Ra2Pd2Au (Cmmm), spin-orbit: if heavy / Eliashberg theory (on r2SCAN's linear response, with PBEsol's spin-orbit correction) / r2SCAN superconducting transition temperature from isotropic Eliashberg theory including any spin-orbit correction 0.0 K / superconducting transition temperature from anisotropic Eliashberg theory in r2SCAN, including any correction for spin-orbit coupling 0.0 K / λ_ep (r2SCAN, with any SOC correction) 0.30 / r2SCAN logarithmically averaged phonon energy ħω_log, with the spin-orbit coupling correction if any 6.7 meV / r2SCAN electronic specific heat coefficient γ, including any spin-orbit correction 6.81 mJ/(mol K²) / product λ⟨ω²⟩ of EPC constant and mean square phonon frequency 21 meV²
SrPb2Sn2 (No. 63), spin-orbit: if heavy / Eliashberg theory (on r2SCAN's linear response, with PBEsol's spin-orbit correction) / r2SCAN superconducting transition temperature from isotropic Eliashberg theory including any spin-orbit correction 3.4 K / superconducting transition temperature from anisotropic Eliashberg theory in r2SCAN, including any correction for spin-orbit coupling 3.5 K / λ 0.91 / ω_ln 6.1 meV / r2SCAN electronic specific heat coefficient γ, including any spin-orbit correction 10.10 mJ/(mol K²) / defect-free London length λ_L calculated with r2SCAN, including the spin-orbit correction if any 82 nm